{"formula": "RbCo₂F₆", "sg": "No. 129", "xc": "r2SCAN+U", "net magnetization [μB/atom]": 0.11}
{"formula": "YCoC", "sg": "No. 131", "xc": "DFT (r2SCAN)", "net magnetization [μB/atom]": 0.00}
{"formula": "KNa₅O₃", "sg": "No. 12", "xc": "DFT (PBE)", "net magnetization [μB/atom]": 0.00}
{"formula": "Li₁₀Hg₂S₇", "sg": "No. 42", "xc": "DFT (r2SCAN)", "net magnetization [μB/atom]": 0.00}
{"formula": "Al₃PS₃", "sg": "No. 9", "xc": "r2SCAN+rVV10", "net magnetization [μB/atom]": 0.00}
{"formula": "Li₅OBr₃", "sg": "No. 123", "xc": "DFT (PBE)", "net magnetization [μB/atom]": 0.00}
{"formula": "LiMo₃Se₃", "sg": "No. 54", "xc": "DFT (r2SCAN)", "net magnetization [μB/atom]": 0.00}
{"formula": "CrReO₄", "sg": "No. 12", "xc": "r2SCAN+rVV10", "net magnetization [μB/atom]": 0.00}
{"formula": "CsAgTe₂", "sg": "No. 129", "xc": "DFT (r2SCAN)", "net magnetization [μB/atom]": 0.00}
{"formula": "BaAgSn", "sg": "No. 194", "xc": "DFT (r2SCAN)", "net magnetization [μB/atom]": 0.08}
{"formula": "Ra₂Bi₄O₇I₂", "sg": "No. 1", "xc": "r2SCAN+rVV10", "net magnetization [μB/atom]": 0.00}
{"formula": "NbMoC₂", "sg": "No. 166", "xc": "DFT (PBE)", "net magnetization [μB/atom]": 0.00}
{"formula": "BiCl3", "sg": "R-3", "xc": "r2SCAN+D4", "net magnetization [μB/atom]": 0.00}
{"formula": "Ni₂FeSe₄", "sg": "No. 12", "xc": "DFT (r2SCAN)", "net magnetization [μB/atom]": 0.25}
{"formula": "Ni2Be2Si", "sg": "P-4c2", "xc": "DFT (r2SCAN)", "net magnetization [μB/atom]": 0.00}
{"formula": "Cs₃PdSb", "sg": "No. 217", "xc": "r2SCAN+rVV10", "net magnetization [μB/atom]": 0.00}
{"formula": "KEu₂InS₄", "sg": "No. 121", "xc": "r2SCAN+rVV10", "net magnetization [μB/atom]": 1.75}
{"formula": "MoF₃", "sg": "No. 204", "xc": "DFT (r2SCAN)", "net magnetization [μB/atom]": 0.00}
{"formula": "Nd₃Tl", "sg": "No. 221", "xc": "DFT (PBE)", "remark": "4f moments left out", "net magnetization [μB/atom]": 0.00}
{"formula": "Hg₃O₂Cl", "sg": "No. 2", "xc": "r2SCAN+D4", "net magnetization [μB/atom]": 0.00}
{"formula": "B₂O₃", "sg": "No. 1", "xc": "DFT (r2SCAN)", "net magnetization [μB/atom]": 0.00}
{"formula": "BaAlBO4", "sg": "P63", "xc": "DFT (r2SCAN)", "net magnetization [μB/atom]": 0.00}
{"formula": "RbAlS₂", "sg": "No. 15", "xc": "r2SCAN+rVV10", "net magnetization [μB/atom]": 0.00}
{"formula": "Cs₃RbSrCl₆", "sg": "No. 167", "xc": "r2SCAN+rVV10", "net magnetization [μB/atom]": 0.00}
{"formula": "Fr2HfCl6", "sg": "P-3m1", "xc": "HSEsol", "net magnetization [μB/atom]": 0.00}
{"formula": "LiGdO₂", "sg": "No. 14", "xc": "DFT (r2SCAN)", "net magnetization [μB/atom]": 0.00}
{"formula": "BaTiF₆", "sg": "No. 166", "xc": "r2SCAN+rVV10", "net magnetization [μB/atom]": 0.00}
{"formula": "Cs₄Au₃F₁₃", "sg": "No. 119", "xc": "DFT (r2SCAN)", "net magnetization [μB/atom]": 0.00}
{"formula": "Th₂Ge", "sg": "No. 140", "xc": "DFT (r2SCAN)", "net magnetization [μB/atom]": 0.00}
{"formula": "PtRh₂O₄", "sg": "No. 6", "xc": "DFT (r2SCAN)", "remark": "the magnetic order is undecided", "net magnetization [μB/atom]": 0.05}
{"formula": "KLuP₂S₆", "sg": "No. 149", "xc": "DFT (r2SCAN)", "net magnetization [μB/atom]": 0.00}
{"formula": "Rb3Mn2Cl8", "sg": "Amm2", "xc": "r2SCAN+U", "remark": "the magnetic order is undecided", "net magnetization [μB/atom]": 0.69}